SrMgAuZn2 in Imm2
functional: r²SCAN
absorption of a small sphere in water (400 to 700 nm): 25 μm²/μm³
absorption of a small sphere in water (700 to 1350 nm): 3.7 μm²/μm³

Au5Zn4Bi in P4/mmm, no. 123
functional: r²SCAN
absorption of a small sphere in water (400 to 700 nm): 11 μm²/μm³
absorption of a small sphere in water (700 to 1350 nm): 2.4 μm²/μm³

Ag2Au9In in P4/mmm, no. 123
functional: r²SCAN
absorption of a small sphere in water (400 to 700 nm): 29 μm²/μm³
absorption of a small sphere in water (700 to 1350 nm): 1.1 μm²/μm³

SrTaIr2Al in I-4m2, no. 119
functional: r²SCAN
absorption of a small sphere in water (400 to 700 nm): 14 μm²/μm³
absorption of a small sphere in water (700 to 1350 nm): 7.2 μm²/μm³

Zr2CuGeSi3 in Cmcm, no. 63
functional: r²SCAN
absorption of a small sphere in water (400 to 700 nm): 11 μm²/μm³
absorption of a small sphere in water (700 to 1350 nm): 4.2 μm²/μm³

LaPtIn3 in I4mm
functional: r²SCAN
absorption of a small sphere in water (400 to 700 nm): 16 μm²/μm³
absorption of a small sphere in water (700 to 1350 nm): 5.3 μm²/μm³

Sc3GaAl2 in P4/mmm
functional: r²SCAN
absorption of a small sphere in water (400 to 700 nm): 13 μm²/μm³
absorption of a small sphere in water (700 to 1350 nm): 3.0 μm²/μm³

Sc7C5 in C2/m, no. 12
functional: r²SCAN
absorption of a small sphere in water (400 to 700 nm): 12 μm²/μm³
absorption of a small sphere in water (700 to 1350 nm): 3.8 μm²/μm³

IrPdPt2 in P4/mmm, no. 123
functional: r²SCAN
absorption of a small sphere in water (400 to 700 nm): 9.5 μm²/μm³
absorption of a small sphere in water (700 to 1350 nm): 1.8 μm²/μm³

Cu3Co3S8 in R-3m, no. 166
functional: r²SCAN
absorption of a small sphere in water (400 to 700 nm): 18 μm²/μm³
absorption of a small sphere in water (700 to 1350 nm): 6.5 μm²/μm³

NbFeIrPt in I-4m2, no. 119
functional: r²SCAN
absorption of a small sphere in water (400 to 700 nm): 8.4 μm²/μm³
absorption of a small sphere in water (700 to 1350 nm): 4.2 μm²/μm³

YRh2Pt3 in Cmmm
functional: r²SCAN
absorption of a small sphere in water (400 to 700 nm): 14 μm²/μm³
absorption of a small sphere in water (700 to 1350 nm): 3.2 μm²/μm³